Task: estimate the r²SCAN result for an In atom (bonded to 5 O; 2.53 Å from the defect) at interstitial H (charge +1; as a hydroxyl; nearest metals In at 2.5 Å, In at 2.6 Å, In at 2.9 Å, In at 3.1 Å and In at 3.3 Å) in amorphous In2O3 (remark: such values missed their lab check, which had only other elements; a learned potential made the glass; the structure isn't a minimum in HSE06).
Answer: quadrupole coupling C_Q of ¹¹⁵In 336 MHz and field-gradient asymmetry η 0.79

Q: What does PBE0-D3(BJ) on r²SCAN+rVV10 geometries give for the reaction Si-F + HCl → Si-Cl + HF of one molecule with one Si-F bond in fluorosilicate glass (SiOF) with 7% F (modelled as Si36F8O68) (at one 1.58 Å bond picked as typical, with the attacked Si bonded to F at 1.58, O at 1.60, O at 1.60 and O at 1.63 Å, and the leaving F to 1 Si) (remark: barely checked against measurements; the glass is a bond-switching model; probably about 0.2 eV too low, to judge by coupled cluster on molecules)?
A: The transition-state energy (relative to the free gas and the empty glass) is 1.65 eV and the activation barrier (from the molecule's lowest state beside the bond) is 1.85 eV.

Task: estimate the GGA-PBEsol result for a Li substitutional on Ga in hexagonal gallium nitride (in the q = -2 charge state).
Answer: distance from Li to N (the 3 nearest N) 2.01 Å, stretching force constant between Li and N (the 3 nearest N) 2.2 eV/Å², distance from Li to N (the 4th nearest N) 2.03 Å and stretching force constant between Li and N (the 4th nearest N) 1.9 eV/Å²

Task: estimate the r²SCAN+rVV10 result for a free-standing Hf$_{0.5}$Zr$_{0.5}$O$_2$ slab (parent phase: polar orthorhombic Pca21, orientation: (111), cation layers: 5) (spontaneous polarization along c, Hf/Zr/Hf/Zr plane sequence, top and bottom surfaces each with 1 NH$_3$ added per 45 Å²) (remark: not checked against measurements; sensitive to the arrangement of H).
Answer: vacuum level at the polarization's positive face minus that at its negative face -1.54 eV and change in ionisation energy from the bare film (from the bulk band edge, mean of both faces) -1.24 eV

Q: What does r²SCAN give for Cl substituting for Al at the coincidence interface of NiAl(110) with Ru(0001) (one solute atom per 0.93 nm², matched at 8:15 surface cells, rotated by 30°, Ru strained by -0.2% and -2.2%) (remark: this method missed its lab check; an idealized interface, with no sites tried inside the Ru; the conductor would break within itself first)?
A: The Rice-Wang change in the work of separation per solute atom (negative if embrittling) (solute on the NiAl fracture surface) is -3.29 eV and the change in the work of separation per area (solute on the NiAl fracture surface) is -0.57 J/m².

Task: estimate the scalar-relativistic r²SCAN result for a single gas-phase pair of neutral Mn and Ag atoms (lowest state identified, atoms colliding head-on, vs. initial relative kinetic energy) (remark: not checked against measurements).
Answer: distance of closest approach (at 1000 eV) 0.604 Å and distance of closest approach (at 3000 eV) 0.4256 Å

Task: estimate the HSE06 ΔSCF result for an O atom (bonded to 2 Zr at 2.06 to 2.23 Å and 2 Hf at 2.26 to 2.35 Å; 2.2 Å from the defect's centre; 2.4 Å into the orthorhombic Hf0.5Zr0.5O2 from the interface) at an O vacancy (charge +1; spin moment 1 μB; 3.0 Å into the orthorhombic Hf0.5Zr0.5O2 from the interface) in a stack of o-phase Hf$_{0.5}$Zr$_{0.5}$O$_2$(100) on an amorphous SiO$_2$ layer (remark: atoms' shifts narrowly missed their lab check; one small model of the interface; the alloy is an ordered stand-in; the mean of any spin-split line).
Answer: core-level O 1s binding-energy shift (relative to the mean line inside the orthorhombic Hf0.5Zr0.5O2 without the defect) 0.40 eV

Q: What does ωB97M-V//ωB97X-D3(BJ) give for the gas-phase dissociative ionization e⁻ + SnH2(CF3) → SnH(CF3)⁺ + H + 2 e⁻ (remark: not checked against measurements)?
A: The thermochemical threshold energy at 0 K is 10.88 eV.

Q: What does r²SCAN give for a P substitutional on O in baddeleyite-type hafnium oxide (4-fold Hf-coordinated O site, mean distance 2.20 Å, total magnetic moment 0 μB for q = +3 and 1 μB for q = +2, metastable configuration for q = +2) (remark: it has rearranged away from the named sites; one charge is never the lowest (negative U); this method missed its lab check)?
A: The transition level above valence band (+3/+2) is 3.66 eV and the transition level below conduction band (+3/+2) is 0.92 eV.

Task: estimate the r²SCAN+rVV10 result for monoclinic (P21/c) HfO2 with Co on 6.25% of the cation sites and compensating vacancies on 3.12% of the O sites (stress-free, one quasi-random Hf30Co2O62 cell).
Answer: monoclinic angle 99.6 degrees, volume per cation site 34.17 Å³ and net spin moment of the cell (from a start with parallel spins) 6 μB

Q: What does RPBE//rev-vdW-DF2 give for the reaction HCHO* → CH2* + O* on Ir(111) precovered with 13.6 F per nm² (1.03 nm² cell) (remark: not checked against measurements)?
A: The reaction energy (each species adsorbed separately) is 1.63 eV.

Q: What does r²SCAN give for an O atom (bonded to 1 In, 1 Ga and 2 Zn; 3.69 Å from the defect) at interstitial H (charge +1; as a hydroxyl; nearest metals Ga at 2.5 Å, Zn at 2.6 Å, In at 2.7 Å, Zn at 2.8 Å and In at 3.0 Å) in amorphous In-Ga-Zn-O (In:Ga:Zn = 2:1:1) (remark: not checked against measurements; a learned potential made the glass; includes a lasting rearrangement of the glass; without the cell's charged background, about 0.2 eV higher per unit of positive charge; with the core hole its sign may differ)?
A: The initial-state O 1s binding-energy shift (relative to its element's mean in the defect-free film) is 0.19 eV and the initial-state O 1s binding-energy shift (relative to the same atom without the defect) is -0.03 eV.

Q: What does PBEsol on r²SCAN+rVV10 geometries give for Y in place of Hf paired with a vacancy of O at the head-to-tail 90° domain wall on (011) in polar orthorhombic (Pca21) HfO2 (a twin that exchanges b and c, by the operation (a,c,b), charge +1, defect at (0.5, 0, 0.5) and (0.25, -0.25, 0.75) of the non-polar parent's cell, 3-fold O site, one defect per 74 Å² of wall) (remark: not checked against measurements; the periodic cell distorts the wall's potential step; uncorrected for its images' field, which can attract the wall)?
A: The size of its energy difference between the two domains is 0.097 eV.

Q: What does rev-vdW-DF2 give for MoCp(CO)2(NO) adsorbed on Mo(111) (remark: this method missed its lab check on binding energies)?
A: The harmonic free energy of adsorption at 10 Pa (200 °C) is -3.98 eV, the harmonic free energy of adsorption at 10 Pa (300 °C) is -3.64 eV and the harmonic free energy of adsorption at 10 Pa (400 °C) is -3.31 eV.

Task: estimate the transition-state theory on r²SCAN+rVV10 result for the reaction O-[C2H6ClSi]* + HfCl4 → O-HfCl3* + [C2H6ClSi]Cl at a full inhibitor layer of dichlorodimethylsilane (bound by SiMe2Cl2 + H* → SiC2H6Cl* + HCl; 2.8 per nm²) on amorphous SiO$_2$ with 4.1 OH per 100 Å² of surface (surface cell area 1.45 nm², p = 10 Pa) (remark: not checked against measurements; one patch of a glass that a learned potential made; the slab has a lower form; with estimated vibrations).
Answer: log10 of the net rate per site in s⁻¹, ignoring competing reactions (150 °C) -18.0, log10 of the net rate per site in s⁻¹, ignoring competing reactions (250 °C) -14.7 and log10 of the net rate per site in s⁻¹, ignoring competing reactions (350 °C) -12.5

Q: What does HSE06 on r²SCAN geometries give for an In atom (bonded to 6 O; 2.92 Å from the defect) at interstitial H (charge -1; as H on metal; nearest metals In at 1.8 Å, Ga at 2.7 Å, In at 2.9 Å, Ga at 3.3 Å and Ga at 3.7 Å) in amorphous In-Ga-Zn-O (In:Ga:Zn = 2:2:1) (remark: such values missed their lab check, which had only other elements; a learned potential made the glass; usually not the lowest form at this charge; includes a lasting rearrangement of the glass)?
A: The quadrupole coupling C_Q of ¹¹⁵In is -300 MHz.

Task: estimate the scalar-relativistic ωB97M-V result for a single gas-phase pair of neutral Pd and Ba atoms (zero of energy at infinitely separated atoms, lowest electronic state obtained) (remark: not checked against measurements).
Answer: interaction energy (0.8 Å apart) 699.2 eV, interaction energy (0.9 Å apart) 440.4 eV, interaction energy (1 Å apart) 273.6 eV, interaction energy (1.1 Å apart) 169.8 eV, interaction energy (1.2 Å apart) 105.9 eV and interaction energy (1.3 Å apart) 66.34 eV

Q: What does HSE06 + transition-state theory with a kT/h prefactor give for an N-Si2Ga dangling bond near the polar GaN/Si$_3$N$_4$ interfaces (1.1 Å into the amorphous Si3N4 from interface 1, the Ga face, (0001), of GaN against Si3N4, total charge 0, reaction: N-H → bare N + H on a nearby anion) (remark: one path at one site in one model; not checked against measurements)?
A: The log10 of the zero-point-corrected forward rate per second (at 125 °C) is -14.9, the log10 of the zero-point-corrected forward rate per second (at 400 °C) is -3.3, the log10 of the zero-point-corrected reverse rate per second (at 125 °C) is -12.3 and the log10 of the zero-point-corrected reverse rate per second (at 400 °C) is -1.8.

Task: estimate the PBE0-D3(BJ)/SMD//B3LYP-D4 with 12 explicit outer waters result for the aqueous equilibrium [Ru(OH)4(H2O)2] ⇌ [Ru(OH)5(H2O)]⁻ + H⁺ (remark: the same calculation in ωB97M-V/SMD missed its lab check; the method's mean absolute error on like measurements is 2.2 log units).
Answer: pKa at 25 °C 7.0

Task: estimate the optB88-vdW on rev-vdW-DF2 geometries result for an ordered monolayer of the sulfonic acid C6H6O3S (R-SO3H → RSO3* + ½ H2, R = phenyl) on adsorbate-free W(110) surface (Γ = 4.04 molecules nm⁻², 2/cell) (remark: not checked against measurements; noisy by about 0.05 eV).
Answer: work function of the uncoated surface 5.07 eV

Q: What does DD-PBE0 give for fluorine interstitial (F_i) in amorphous In-Ga oxide with In:Ga = 1:5 (fluoride site in the -1 state, F bound to 2 Ga (1.98, 2.04 Å), E$_F$ at the CB edge, ref. ½F$_2$) (remark: a learned potential made the glass; not checked against measurements; one site in one model)?
A: The formation energy (charge -1) is -3.71 eV.

Q: What does B2GP-PLYP-D3(BJ)//ωB97X-D3(BJ) give for the gas-phase reaction e + MoCl$_5$(OH) → MoCl$_4$(OH) + Cl⁺ + 2e (remark: not checked against measurements)?
A: The thermochemical threshold energy at 0 K is 14.46 eV.

Task: estimate the HSE result for a C substitutional on O in beta-gallium oxide (space group No. 12) (lowest-energy structure taken separately for each charge) (remark: an unsure charge correction; not checked against measurements).
Answer: pressure coefficient of the transition level's height above the valence band (+4/0) -8 meV/GPa and pressure coefficient of the transition level's depth below the conduction band (+4/0) 54 meV/GPa

Q: What does harmonic transition-state theory on rev-vdW-DF2 give for F atom transfer from adsorbed SiCl$_2$F to the Si-terminated TaSi$_2$(10$\bar{1}$2) surface, leaving SiCl$_2$* (remark: this method missed its lab check on barriers; the saddle has no imaginary mode on a rigid slab; a lower minimum than the products' lies just after the saddle)?
A: The log10 of the backward rate constant in s⁻¹ (300 °C, per site at unit coverages) is 12.3.